gas-phase dissociative ionization e⁻ + AlH(iBu) → AlH + iBu⁺ (rearranged) + 2 e⁻ by r2SCAN-D4//ωB97X-D3(BJ) (remark: not checked against measurements) => minimum energy thermochemically required for the reaction at 0 K 8.39 eV
gas-phase dissociative ionization e⁻ + TaCpCl4 → TaCpCl3⁺ + Cl + 2 e⁻ by ωB97M-V//ωB97X-D3(BJ) (remark: not checked against measurements) => minimum energy thermochemically required for the reaction at 0 K 9.69 eV
the gas-phase dissociative ionization e⁻ + NiF(dmamp) → NiF⁺ + dmamp + 2 e⁻, dmamp: 1-dimethylamino-2-methyl-2-propoxo by ωB97M-V//ωB97X-D3(BJ) (remark: not checked against measurements) => minimum energy thermochemically required for the reaction at 0 K 13.77 eV
e + MnS → Mn+ + S- + e (ion-pair production, gas phase) by ωB97M-V//ωB97X-D3(BJ) (remark: not checked against measurements) => minimum energy thermochemically required for the reaction at 0 K 8.15 eV
the gas-phase dissociative ionization e⁻ + ZrH4 → ZrH3⁺ + H + 2 e⁻ by PBE0-D3(BJ)//ωB97X-D3(BJ) (remark: not checked against measurements) => minimum energy thermochemically required for the reaction at 0 K 10.39 eV
gas-phase dissociative ionization e⁻ + Rh(acac)(C2H4)2 → Rh(acac)(C2H4) + C2H4⁺ + 2 e⁻, acac: acetylacetonato by PBE0-D3(BJ)//ωB97X-D3(BJ) (remark: not checked against measurements) => minimum energy thermochemically required for the reaction at 0 K 11.98 eV
the gas-phase dissociative ionization e⁻ + C2HCl3 → CHClCCl⁺ + Cl + 2 e⁻, parent molecule: trichloroethylene by CCSD(T)//ωB97X-D3(BJ) => minimum energy thermochemically required for the reaction at 0 K 12.49 eV
the gas-phase ion-pair formation e⁻ + ZrOBr → ZrO⁺ + Br⁻ + e⁻ by PBE0-D3(BJ)//ωB97X-D3(BJ) (remark: not checked against measurements) => minimum energy thermochemically required for the reaction at 0 K 7.70 eV
capture of a free electron by vapor-phase Mn(O2CH)2 with dissociation to Mn(O2CH)⁻ + O2CH by PBE0-D3(BJ)//ωB97X-D3(BJ) (remark: not checked against measurements) => minimum energy thermochemically required for the reaction at 0 K 3.94 eV
gas-phase dissociative ionization e⁻ + BCl2(NEt2) → BCl(NEt2)⁺ + Cl + 2 e⁻ by PBE0-D3(BJ)//ωB97X-D3(BJ) (remark: not checked against measurements) => minimum energy thermochemically required for the reaction at 0 K 11.26 eV
gas-phase dissociative electron attachment e⁻ + GaMeF2 → GaF2 + CH3⁻ by B2GP-PLYP-D3(BJ)//ωB97X-D3(BJ) (remark: not checked against measurements) => minimum energy thermochemically required for the reaction at 0 K 3.33 eV
the gas-phase dissociative ionization e⁻ + Fe(CO)3(NH3) → Fe(CO)2(NH3)⁺ + CO + 2 e⁻ by B2GP-PLYP-D3(BJ)//ωB97X-D3(BJ) (remark: not checked against measurements; spin-contaminated) => minimum energy thermochemically required for the reaction at 0 K 7.42 eV
the gas-phase dissociative ionization e⁻ + SnF2Br2 → SnFBr2 + F⁺ + 2 e⁻ by B2GP-PLYP-D3(BJ)//ωB97X-D3(BJ) (remark: not checked against measurements) => minimum energy thermochemically required for the reaction at 0 K 21.86 eV
electron-induced ion-pair dissociation of gaseous CoH(CO)3 into CO⁺ and CoH(CO)2⁻ by CCSD(T)//ωB97X-D3(BJ) (remark: not checked against measurements; some of this molecule's thresholds have a large triples correction; spin-contaminated) => minimum energy thermochemically required for the reaction at 0 K 14.41 eV
the gas-phase dissociative ionization e⁻ + SnOBr2 → SnBr2⁺ + O + 2 e⁻ by ωB97M-V//ωB97X-D3(BJ) (remark: not checked against measurements) => minimum energy thermochemically required for the reaction at 0 K 11.77 eV
gas-phase dissociative ionization e⁻ + BMe3(OH2) → BMe2(OH2) + CH3⁺ + 2 e⁻ by r2SCAN-D4//ωB97X-D3(BJ) (remark: not checked against measurements) => minimum energy thermochemically required for the reaction at 0 K 14.06 eV
the gas-phase dissociative ionization e⁻ + Zn(SiMe3) → Zn⁺ + SiMe3 + 2 e⁻ by CCSD(T)//ωB97X-D3(BJ) (remark: not checked against measurements) => minimum energy thermochemically required for the reaction at 0 K 10.01 eV
gas-phase ion-pair formation e⁻ + pyrazine → C4H3N2⁺ (SMILES [c]1cnccn1) + H⁻ + e⁻ by B2GP-PLYP-D3(BJ)//ωB97X-D3(BJ) (remark: not checked against measurements) => minimum energy thermochemically required for the reaction at 0 K 11.94 eV
gas-phase dissociative ionization e⁻ + ZnCl(OiPr) → Zn(OiPr)⁺ + Cl + 2 e⁻ by CCSD(T)//ωB97X-D3(BJ) (remark: not checked against measurements) => minimum energy thermochemically required for the reaction at 0 K 12.55 eV
gas-phase dissociative electron attachment e⁻ + SH(NEtMe) → SH⁻ + NEtMe by CCSD(T)//ωB97X-D3(BJ) (remark: not checked against measurements) => minimum energy thermochemically required for the reaction at 0 K 0.26 eV
dissociative ionization of gaseous Bi(SiH3) to Bi + SiH3⁺ + 2 e⁻ by electron impact by CCSD(T)//ωB97X-D3(BJ) (remark: not checked against measurements) => minimum energy thermochemically required for the reaction at 0 K 9.94 eV
the gas-phase dissociative electron attachment e⁻ + SF5Br → SF4Br⁻ + F by B2GP-PLYP-D3(BJ)//ωB97X-D3(BJ) (remark: not checked against measurements) => minimum energy thermochemically required for the reaction at 0 K -0.69 eV
the gas-phase dissociative ionization e⁻ + BCl2(NHtBu) → BCl2 + NHtBu⁺ (rearranged) + 2 e⁻ by r2SCAN-D4//ωB97X-D3(BJ) (remark: not checked against measurements) => minimum energy thermochemically required for the reaction at 0 K 10.21 eV
dissociative electron ionisation of an isolated Y(SH)2 molecule into Y(SH)⁺, neutral SH and 2 outgoing electrons by ωB97M-V//ωB97X-D3(BJ) (remark: not checked against measurements) => minimum energy thermochemically required for the reaction at 0 K 9.91 eV